Calculated properties

With DFT (r2SCAN), we obtain for the Hf-In-Pt compound HfIn₅Pt₄ (C2/m, No. 12) a bulk modulus B_0 of 131 GPa.
Calculations on BaBiO2I (I4mm) with GW (G0W0@r2SCAN) yield a calculated E_g of 2.9 eV.